Simulation summary

TM gives the (001) Al8Ir2W surface in Immm (5.5 Å thin film) (remark: doubtful: it includes the strain energy of another functional's geometry) a surface energy γ of 2.31 J/m².

vdW-DF-C09 gives the (101) ZnRh3Cr2 surface in P4/mmm (5.7 Å thin film) a work function φ of 4.11 eV.

HSE06 gives a Zr-on-Sc substitution (11-fold site) in RuSc6P2 in P31m (1 in every 18 substituted) a DOS within ~0.4 eV of EF of 0.564 states/eV per atom.

r²SCAN predicts that the neutral H interstitial in WSc2Ba3O9 in P-3m1 (30-atom supercell, referenced to the pure elements) has a formation energy E_f of 1.41 eV.

TM gives a Mg-on-Zn substitution in InZn2AgSc4 in R-3m (1 in every 8 substituted) (remark: doubtful: it includes the strain energy of another functional's geometry) a ΔE_sub of 0.51 eV.

r2SCAN+SOC predicts that a Hf-on-Zr substitution in NbTa2ZrN4 in P4mm (1 in every 4 substituted) has a ΔE_sub of 0.03 eV.

r²SCAN predicts that the (100) Cr2ScYO8 surface in I-4m2 (6.9 Å thin film) has an electron affinity χ of 5.25 eV.

r²SCAN gives a N-on-O substitution (4-fold site) in Sc2Ba2O5 in Cm (1 in every 20 substituted) a ΔE_sub of 5.43 eV.

SevenNet-0 (machine-learned potential) predicts that VNi5 in C2/m has a compression modulus of 184 GPa.

HSE06+D3 predicts that a 2D form of Sn3TiS7Se in Pm (1-layer) has an electron affinity χ of 5.65 eV.

r²SCAN gives TiNbMo2 in Fm-3m an a of 6.378 angstrom.

rSCAN predicts that the (11-20) ordered PbS0.2Te0.8 surface in R-3m (9.0 Å thin film) has an electron affinity χ of 3.71 eV.

BEEF-vdW gives Ir13Ag2Ta12 in C2 (dopants far apart) a DOS within ~0.4 eV of EF of 0.624 states/eV per atom.

AM05 predicts that neutral interstitial Zr in ZrP in R3m (28-atom host supercell, P-rich regime) (remark: doubtful: it includes the strain energy of another functional's geometry) has a formation energy E_f of 5.89 eV.

GGA-PBEsol gives VIn2O5 in Cmcm (remark: without LO-TO splitting) an ω_max(Γ) of 733 1/cm.

LDA gives Pt3MgO8 in R-3m a lowest zone-center optical phonon frequency (negative if imaginary) of 131.2 1/cm.

HISS predicts that a Ge-on-O substitution in CuO in P42/mmc (1 in every 16 substituted) has a DOS within ~0.4 eV of EF of 0.316 states/eV per atom.

rMS-RPBEl gives a thin film exposing the (101) face of Al4Cr (~12 Å thick ({215} of the parent tetragonal lattice)) a magnetic moment of 0.28 μB/atom.

r2SCAN+SOC predicts that Sn2InPd3 in Cmcm (remark: doubtful: it includes the strain energy of another functional's geometry) has a ΔEf of -0.49 eV per atom.

r²SCAN gives CuIr2Zr2Hf in C2/m a mean Zr–neighbor distance (8 nearest neighbors) of 2.835 angstrom and a mean Hf–neighbor distance (8 nearest neighbors) of 2.824 angstrom.

PET-OMAD-S (machine-learned potential) gives AgCuPt3W in I4/mmm a polycrystalline shear wave velocity of 2.115 km/s and a Debye temperature (elastic) of 288.1 K.

sX-LDA predicts that a sheet of RhGaSe3 in P21/m (3 layers) has a computed VBM–CBM gap of 1.40 eV.

HSE06 predicts that a neutral As monovacancy (next to 4 Ga) in Ga3InP2As2 in Pmm2 (supercell of 32 atoms) has a computed largest energy gap near the Fermi level of 0.548 eV and a computed energy gap between occupied and unoccupied states of 0.000 eV.

GGA-PBEsol predicts that Zn5Ag4 in I4/mmm has a volume of 15.1 Å3/atom.